* monoclinic hafnium(IV) oxide (P2_1/c), nitrogen-zirconium pair (N_O–Zr_Hf), charge 0, spin 1/2, on the O site with 3 Hf at a mean 2.08 Å, about C1 symmetry, nucleus: Zr with 6 O at 2.04 to 2.25 Å and 1 N at 2.19 Å, part of the defect, 2.19 Å from the atom with the most spin: DD-PBE0 on HSE06 geometries (remark: this charge is never the stable one) C_Q(⁹¹Zr) -30.1 MHz, site spin magnetisation (Voronoi-cell integration) -0.007 electrons
* (101)-oriented alpha-cristobalite SiO2 with 4.9 Q3 Si-OH surface sites per nm², band of the antisymmetric C-H stretch of CH3 bonded to Si (6 modes per cell) at the reacting site after the step O-H* + SiMe3(NMe2) → O-SiMe3* + HNMe2, 1.6 nm² cell: rev-vdW-DF2 (remark: the product may have lower forms) mean bond distance of the stretching bonds 1.103 angstrom
* bilayer of GaSe-type Ga2SSe (Se-Ga-Ga-S from the bottom) on GaSe in AbbA CbbC stacking, sites lettered from the bottom, anions in capitals, strained to a common lattice: HSE06-D3(BJ) on r²SCAN+rVV10 geometries (remark: not checked against measurements; sensitive to the layer spacing, which this method didn't relax) ΔE w.r.t. AbbA BaaB stacking -1.66 meV per unit cell
* Si (elemental silicon) (Fd-3m), Hf_i at the Lomer dislocation, Burgers vector 1/2⟨110⟩, line along ⟨110⟩, glide plane (001), core structure: 5/7 ring, one defect per 15.4 Å of line: r2SCAN (remark: the crystal between the cell's cores is strongly sheared) nearest-neighbor distance of Hf at the dislocation core, charge state 0 2.61 angstrom, Löwdin atomic charge of Hf at the dislocation core (defect charge state 0) 0.51 e, distance from the dislocation core center to the most stable site, q = 0 1.6 angstrom, excess Voronoi volume of its most stable site in the clean dislocation core, for charge state 0 11.7 %